Computed values

MgSnO$_2$ (P2$_1$/m, no. 11), +0.5% uniaxial strain parallel to [010]
functional: DFT-PBEsol
harmonic average of the effective mass of holes over crystal directions: 1.206 m_0
strain energy per atom: 0.002 meV atom⁻¹
applied uniaxial stress (σ > 0 for tension): 0.201 GPa

CdAl (R-3m, no. 166)
functional: DFT-PBE
volume per atom: 19.9 Å^3/atom

Ru$_2$PtNi (P4/mmm, no. 123)
functional: SevenNet-l3i5 (machine-learned potential)
heat of formation: 0.11 eV atom⁻¹

hexagonal La2O3 (P-3m1), -1% biaxial strain in the (0001) plane
functional: PET-MAD-S 1.6 (machine-learned potential)
strain energy per atom: 2.445 meV atom⁻¹
mean biaxial stress (tension positive): -2.466 GPa